DFT results

Within DFT-HSE06, Ba1 Ca1 O6 Ru2 in I-42m is found to have a computed band gap of 0.00 eV.
Hf2 K1 La1 O6 in Amm2 (pressure: 4 GPa) was studied in DFT-PBE, where its computed band gap equals 3.53 eV.